r2SCAN run on Ni-substituting Ru at the [001] symmetric tilt Σ5 (310) grain boundary in CsCl-type NiAl, solute on the most highly compressed Ni site, 0.78 nm² of boundary per solute atom (remark: not checked against measurements) finished: segregation energy from a substitutional site in bulk NiAl (negative if bound) = 0.02 eV
r2SCAN+rVV10//rev-vdW-DF2 run on the reaction RuO(cymene)* → RuO* + cymene* on Ru(0001), cymene: p-cymene (remark: this method puts whole depositions too far uphill) finished: reaction energy (each species adsorbed separately) = -0.34 eV
rev-vdW-DF2//r2SCAN+rVV10 run on Pd(110) + 18.7 Cl/nm² (adsorbed on the bare surface), reaction Cl(g) → Cl(surface), surface unit cell of 0.86 nm² (remark: r2SCAN+rVV10 missed its lab check; a rebuilt layer, which a real surface needn't reach; its electronic state is in doubt; r2SCAN+rVV10's magnetism here may be an artefact) finished: mean reaction energy (from zero up to this coverage) = -2.58 eV
r2SCAN+rVV10 on rescaled rev-vdW-DF2 geometries run on single substitutional C impurity in the surface plane of Mo(111), off-site relaxation of C (remark: the same calculation in rev-vdW-DF2 missed its lab check on pure metals) finished: substitution energy (C taken from gaseous CH4 minus 2 H2, Mo returned to solid Mo) = 1.75 eV, segregation energy (from the like site 5.2 Å deep, negative if this site is favored) = -2.55 eV
HSE06-D3//r2SCAN+rVV10 run on CF2 on H-terminated Si(111), all top-layer Si dangling bonds capped by H, coverage 0.87 per nm², reacted: CHF2 (with H from the surface, on Si) (remark: not checked against measurements; other products may be lower) finished: reactive adsorption energy from the gas (negative if exothermic) = -2.75 eV
LDA run on vacancy-compensated Zn-doped wurtzite GaN (Zn on 6.25% of cation sites, vacancies on 2.08% of N sites), zero stress, one Ga45Zn3N47 special quasirandom structure (SQS) (remark: not checked against measurements) finished: lattice constant a = 3.164 Å, lattice constant c = 5.153 Å
r2SCAN+rVV10 run on AlMe2Cl adsorbed on W(110), with half a layer of O in threefold hollows (2×1), molecular adsorption, coverage 0.88 nm⁻² (remark: at best metastable, as a reacted form is lower in r2SCAN+rVV10) finished: shortest bond from adsorbate Cl to surface W = 2.64 Å, shortest bond from adsorbate Al to surface O = 1.84 Å, largest change in Al-Cl bond length on adsorption = 0.323 Å
HSE06 run on cubic C (carbon) [Fd-3m, No. 227], Zn_C, most stable geometry for each charge state (remark: the spin is unsure) finished: transition level above the valence band top at a hydrostatic volume change of -1.5% (0/-1) = 1.961 eV, transition level above the valence band top at a hydrostatic volume change of +1.5% (0/-1) = 1.943 eV, transition level above the valence band top at -2% biaxial strain in the (001) plane in the most favourable orientation (0/-1) = 1.934 eV, transition level above the valence band top at +2% biaxial strain in the (001) plane in the most favourable orientation (0/-1) = 1.635 eV, transition level above the valence band top at -1% strain under uniaxial stress along [110] in the most favourable orientation (0/-1) = 1.867 eV, transition level above the valence band top at +1% strain under uniaxial stress along [110] in the most favourable orientation (0/-1) = 1.930 eV
r2SCAN with half a core hole run on non-crystalline InGaZnO4, O atom (neighbours Ga at 1.87 Å (which has 4 O), Zn at 1.94 Å (5 O), Zn at 2.07 Å (4 O)), non-defective cell, melt-quench realization 5, spectrum broadened by 1 eV, photon energies calibrated using the experimental ZnO peak (remark: not checked against measurements; a learned potential made the glass) finished: peak cross-section of the O K-edge absorption (1st of 3 peaks) = 1.37 Mb, peak cross-section of the O K-edge absorption (2nd of 3 peaks) = 0.63 Mb, peak cross-section of the O K-edge absorption (3rd of 3 peaks) = 0.66 Mb
PBEsol on HSE06 geometries run on wurtzite AlN [P63mc], Cl on N's site, charge +1, spin 1/2, about Cs symmetry, nucleus: Cl with 4 Al at 2.28 to 2.46 Å, part of the defect, 2.46 Å from the atom with the most spin (remark: the isotropic part lacks core polarization; in a test radical the isotropic part was over 25% off the all-electron value) finished: isotropic ³⁵Cl hyperfine coupling a = -0.09 MHz, axial ³⁵Cl hyperfine coupling b (A∥ = a + 2b) = 0.18 MHz
rev-vdW-DF2 run on the reaction 3/2 RhSi(s) + SiH2Cl2(g) → 1/2 Rh3Si4(s) + 1/2 SiCl4(g) + H2(g) (remark: not checked against measurements) finished: electronic reaction energy = -0.12 eV, reaction free energy with each gas at 1 bar (200 °C) = -0.30 eV, reaction free energy with each gas at 1 bar (300 °C) = -0.33 eV, reaction free energy with each gas at 1 bar (400 °C) = -0.36 eV
r2SCAN+SOC + Boltzmann transport with a constant mean free path run on cubic PtAg3 [Pm-3m, No. 221], DFT-r2SCAN optimised crystal structure (remark: the same calculation in r2SCAN missed its lab check) finished: apparent carrier density from the size of the mean Hall coefficient at 295 K = 3.50 ×10²² cm⁻³, Hall mobility at 295 K per nm of mean free path = 1.60 cm²/(V s)
r2SCAN+rVV10 run on monoclinic (P21/c) ZrO2 with Gd on 6.25% of the cation sites and compensating vacancies on 1.56% of the O sites, stress-free, one quasi-random Zr30Gd2O63 cell finished: density = 5.912 g/cm³, effective polar phonon frequency = 343 cm-1
r2SCAN on r2SCAN+rVV10 geometries run on bare Co(0001), adsorbed product of the step MoO2Cl* → MoO2* + Cl* (earlier: MoO2Cl2 dissociates at its bond to Cl), coverage 1.19 per nm² (remark: the product may have lower forms) finished: work function with the adsorbate = 5.44 eV
r2SCAN-D4//ωB97X-D3(BJ) run on gas-phase dissociative attachment (e + RuO(OH) → OH + RuO⁻) (remark: not checked against measurements; a ground state's spin is unsure) finished: thermochemical threshold energy at 0 K = 2.28 eV
r2SCAN-D4//ωB97X-D3(BJ) run on splitting of a free WH2F4 molecule into neutral WH2F3 and F fragments (remark: not checked against measurements) finished: bond dissociation energy at 0 K = 5.12 eV
rev-vdW-DF2 run on O2 adsorbed on Ni-terminated δ-Ni2Si(100) (axes b < a < c) (remark: some starts fell apart, so it may be short-lived) finished: zero-point energy change on adsorption = 0.04 eV, net Bader charge on the adsorbate = -1.25 e, work function change on adsorption (one adsorbate per 1.05 nm²) = 0.56 eV, highest harmonic wavenumber of the adsorbate = 630 cm-1
r2SCAN with HSE06 band edges run on ferroelectric lithium tantalate, W_Li, optimal growth conditions for doping, W at 0 eV and Li at -2.28 eV on a chemical-potential scale where the pure elements are 0 (remark: an unsure finite-size correction; not checked against measurements) finished: formation energy with Fermi level at valence band top (charge +5) = -15.86 eV, formation energy with Fermi level in mid gap = -2.26 eV
RPBE on r2SCAN geometries run on Be_i in amorphous Ta2N, initially placed in the largest voids and relaxed, averaged over sites (remark: not checked against measurements; a learned potential made the glass; the glass settled further at some sites) finished: solution energy (against bulk Be) = -0.18 eV
ωB97M-V//ωB97X-D3(BJ) run on gas-phase dissociation Ta(tBu)F4 → Ta(tBu)F3 + F (remark: not checked against measurements) finished: bond dissociation energy at 0 K = 6.07 eV
r2SCAN+rVV10//rev-vdW-DF2 run on splitting of SiCl2CH3* into co-products CH3* and SiCl2* on the (111) face of copper (remark: the same calculation in rev-vdW-DF2 missed its lab check) finished: activation barrier from the adsorbed reactant = 1.28 eV
r2SCAN with semicore states run on non-crystalline Ga2O3, O atom (bonded to 4 Ga at 1.87 to 2.24 Å), defect-free quenched configuration #2 (remark: such values missed their lab check; a learned potential made the glass) finished: quadrupole coupling C_Q of ¹⁷O = 2.89 MHz
r2SCAN run on wurtzite GaN with Sc on 33.3% of the cation sites, with the dopants filling adjacent basal planes in turn, stress-free, Ga32Sc16N48 cell, single domain (remark: not checked against measurements) finished: piezoelectric constant e33 = 0.92 C/m², piezoelectric constant e31 = -0.34 C/m², piezoelectric constant e15 = -0.35 C/m², piezoelectric constant e31,f of a clamped film = -0.70 C/m²
PBEsol run on perovskite-phase SrTiO3 with Ba occupying 4 of the Sr sites in 8 formula units, one quasi-random cell, (111) film at +2% biaxial strain, space group Cc, pseudocubic axes a ≤ b ≤ c (remark: the same calculation in PBEsol on the r2SCAN+rVV10 structure missed its lab check; for one orientation of the dopants) finished: optical permittivity along a = 5.76, optical permittivity along b = 5.79, optical permittivity along c = 5.79